formula  system  theory  remark  result
4H-carborundum  (Sc_Si–Cᵢ) defect complex, 4H polytype, charge -2, spin 1/2, on the quasi-cubic site of Si, about Cs symmetry, nucleus: C with 4 Si at 1.85 to 1.90 Å, 2.89 Å from the atom with the most spin, mean of 2 alike  r2SCAN on HSE06 geometries  in a test radical the isotropic part was over 25% off the all-electron value  isotropic ¹³C hyperfine coupling constant 10.9 MHz; axial component b of the carbon-13 hyperfine tensor (A∥ = a + 2b) 1.23 MHz
cubic diamond (carbon)  (Ge_C–Cᵢ) defect complex, charge +1, spin 1/2, about C1 symmetry, nucleus: C with 4 C at 1.50 to 1.56 Å, 2.28 Å from the atom with the most spin  PBEsol on HSE06 geometries  -  isotropic ¹³C hyperfine coupling constant 21.9 MHz; axial component b of the carbon-13 hyperfine tensor (A∥ = a + 2b) 4.39 MHz; local spin population from Voronoi analysis 0.034 electrons